First-principles data

| Crystal | Case | Method | Ag–N(ring) WBI |
|---|---|---|---|
| aqueous [Ag(C3H4N2)2]⁺ | linear, singlet, ligand bound by 2 ring N, protonated at ring N ×2; ligand, in any protonation state: imidazole | ωB97M-V/SMD//B3LYP-D4 with no outer waters | 0.29 |